DFT results

## Cl6GaInMn (P312), spins alternating (10-10) planes
DFT-PBEsol results
magnetic moment per atom: 0.00 μB per atom

## AlCu3In2Pt6 (C2/m)
PET-OMat-S (machine-learned potential) results
formation energy: -0.47 eV per atom

## AsCo3P2Sc6 (C2), at 2.5 GPa
BEEF-vdW results
mean density of states in a window of roughly ±0.4 eV centred on EF: 0.716 states/eV per atom

## InSbSeTe2 (R-3m), R-3m order with 0% unlike pairs
vdW-DF2 results
remark: doubtful: it includes the strain energy of another functional's geometry
energy measured from that of the R-3m ordering with an unlike-pair fraction of 33%: 7.439 meV/atom